Simulation summary

Q: What does RPBE at r2SCAN's lattice give for Mg on Zn's site in InGaZnO4 in P2/m (Ga and Zn ordered in rows, charge 0, Cs symmetry, atom: the defect's Mg, with 5 O as neighbours)?
A: The single-atom (Einstein) wavenumber (stiffest axis, with all other atoms held) is 417 cm-1.

Q: What does PBEsol + Landauer transport give for the (10-19)[1-210] symmetric tilt grain boundary of hcp Ru (remark: the same calculation in r2SCAN missed its lab check)?
A: The specific resistance is 0.717 fΩ m², the mean electron reflection probability is 55.0 % and the Landauer conductance per area is 0.7671 ×10¹⁵ S/m².

Q: What does r2SCAN+rVV10 give for AlMe2Cl adsorbed on hydroxylated hexagonal La2O3(0001), with 10.0 OH per nm² (coverage 0.83 per nm², intact) (remark: one of several forms of this termination; the surface is metastable, as it has a lower form)?
A: The shortest bond from adsorbate Cl to surface La is 3.26 Å, the shortest bond from adsorbate Al to surface O is 1.80 Å, the shortest hydrogen bond (O-H···Cl, from the surface's H to the acceptor) is 2.43 Å, the largest change in Al-Cl bond length on adsorption is 0.147 Å and the largest change in Al-C bond length on adsorption is 0.040 Å.

Q: What does scalar-relativistic r2SCAN give for a two-atom system of uncharged Br and Ba in free space (lowest electronic state found, unrestricted calculation)?
A: The expectation value of S² (1.3 Å apart) is 3.76, the expectation value of S² (1.4 Å apart) is 3.76, the expectation value of S² (1.5 Å apart) is 1.09, the expectation value of S² (1.6 Å apart) is 0.75, the expectation value of S² (1.8 Å apart) is 0.75 and the expectation value of S² (2 Å apart) is 0.75.

Task: estimate the PBE0-D3(BJ) result for gaseous GeMe3Cl.
Answer: dipole moment 2.94 D, HOMO energy -8.10 eV, calculated HOMO-LUMO gap 7.72 eV, zero-point energy 292.4 kJ/mol, standard entropy at 298 K 381 J/(mol K) and harmonic wavenumber of the strongest infrared band 850 cm-1

Task: estimate the PBEsol ΔSCF on r2SCAN geometries result for an oxygen–silicon divacancy (V_O–V_Si) in ZrSiO4 in I4_1/amd, No. 141 (charge -2, atom: Zr with 7 O at 1.97 to 2.31 Å, 2.4 Å from the defect) (remark: such values missed their lab check, which had only other elements).
Answer: core-level Zr 3d binding-energy shift (relative to the perfect crystal) -0.88 eV

Task: estimate the DFT-HSE06 result for a copper–vacancy defect pair (Cu_Zn–V_Zn) in ZnO (charge +1, spin 2, about C1 symmetry, nucleus: O with 3 Zn at 2.00 to 2.02 Å, 3.87 Å from the atom with the most spin) (remark: the ground state is unsure; sensitive to the k-mesh).
Answer: principal ¹⁷O hyperfine value (smallest in size) 17.9 MHz, principal ¹⁷O hyperfine value (middle in size) 18.0 MHz, principal ¹⁷O hyperfine value (largest in size) -76.4 MHz and core-polarization part of the isotropic ¹⁷O hyperfine coupling 27.1 MHz

Task: estimate the r2SCAN+rVV10 result for the etch step (*O)2SiF2 + HCl(g) → (*O)SiClF2 + *OH (HCl breaking the Si-O back bond; once the site has reacted with 1 HF) on α-cristobalite SiO2(101) with a surface fluorine density of 4.9 nm⁻² (lateral cell size: 1.63 nm²) (remark: charges from the smooth valence density).
Answer: total Bader charge of the atoms that came from the gas (at the transition state) -0.04 e and total Bader charge of the atoms that came from the gas (with the products adsorbed) -0.04 e

Task: estimate the LC-ωPBE-D3(BJ)/SMD//B3LYP-D4 with no outer waters and a literature proton hydration energy result for the aqueous equilibrium [Ru(HO2)(OH)3(H2O)2] ⇌ [Ru(HO2)(OH)4(H2O)]⁻ + H⁺ (ligand, in any protonation state: peroxide) (remark: the same calculation in ωB97M-V/SMD missed its lab check; the method's mean absolute error on like measurements is 4.1 log units).
Answer: pKa at 25 °C 8.1

Task: estimate the DFT-r2SCAN result for a Zn atom (bonded to 4 O; 3.85 Å from the defect) at an O vacancy holding one H (charge +1; as H on metal; the missing O was bonded to 1 In, 1 Ga and 1 Zn; nearest metals Ga at 1.8 Å, In at 2.0 Å, Zn at 2.8 Å, In at 3.4 Å and Zn at 3.7 Å) in non-crystalline In–Ga–Zn oxide with [In]:[Ga]:[Zn] = 5:1:6 (remark: such values missed their lab check; a learned potential made the glass; the sign means little, as η is near 1).
Answer: quadrupole coupling C_Q of ⁶⁷Zn 14.2 MHz and field-gradient asymmetry η 0.93

Task: estimate the DFT-r2SCAN result for the silicon monovacancy on the mixed iridium–silicon termination of MnP-type IrSi(010) (bulk-truncated surface) (remark: not checked against measurements; the perfect crystal would probably distort at 0 K; a lower path may exist; this ideal face wouldn't be stable in equilibrium; the crystal distorts easily, so it may depend on the cell).
Answer: Vineyard attempt frequency (along [100]) 30 THz and magnitude of the saddle's imaginary frequency (along [100]) 3.9 THz

Q: What does PBE0-D3(BJ)//ωB97X-D3(BJ) give for the reactant complex of the gas-phase abstraction Cu(acac)2 + H → Cu(CH3C(O)CHC(CH2)O)(acac) + H2 (triplet; acac: acetylacetonate) (remark: not checked against measurements)?
A: The enthalpy at 298 K relative to the separated reactants is -1.3 kJ/mol.

Q: What does HSE06 on r2SCAN+rVV10 geometries give for a free-standing (001) film of 6 cation layers cut from polar orthorhombic (Pca21) HfO2 (polar axis c, with 2 H2O taken up on each face per 26 Å² cell, faces named by its polarization as cut) (remark: the same calculation in r2SCAN+rVV10 missed its lab check; the film left that phase as it relaxed, and what it became depends on the search; rough, as the bare film leaves this phase)?
A: The energy change from the bare film (per H2O taken up, negative if favorable) is -1.208 eV.

Q: What does rev-vdW-DF2//PBE0-D3(BJ) give for the gas-phase reaction CH3CCC(CH3)O → CH3CCCO + CH3?
A: The reaction enthalpy at 298 K is 321.0 kJ/mol.

Task: estimate the transition-state theory on optB88-vdW//r2SCAN+rVV10 result for the reaction [CH3O]* + Ru(dmbd)(CO)3 → [CH3O]Ru(dmbd)(CO)2* + CO (Ru(dmbd)(CO)3 = tricarbonyl(2,3-dimethylbutadiene)ruthenium) at a full inhibitor layer of trimethoxy(propyl)silane (bound by Si(nPr)(OMe)3 → SiC5H13O2* + CH3O*; 1.7 per nm²) on TiN (100), bare (A = 1.78 nm², P = 10 Pa) (remark: not checked against measurements; its electronic state is in doubt; with estimated vibrations).
Answer: Arrhenius activation energy of the reaction from the adsorbed state (250 °C) 2.37 eV and log10 of the rate constant of the reaction from the adsorbed state in s⁻¹ (250 °C) -11.0

Task: estimate the HSE06 + Boltzmann transport with a constant relaxation time result for YOsB2 in Pnma (r2SCAN structure, axes b < a < c) (remark: the same calculation in r2SCAN missed its lab check on Hall coefficients for a constant mean free path; a component's sign depends on the scattering that is assumed).
Answer: ordinary weak-field Hall coefficient at 295 K (negative if electron-like) (field along a) -42.8 ×10⁻¹⁰ m³/C, ordinary weak-field Hall coefficient at 295 K (negative if electron-like) (field along b) 4.95 ×10⁻¹⁰ m³/C, ordinary weak-field Hall coefficient at 295 K (negative if electron-like) (field along c) 2.13 ×10⁻¹⁰ m³/C and ordinary weak-field Hall coefficient at 295 K (negative if electron-like) (averaged over directions) -11.9 ×10⁻¹⁰ m³/C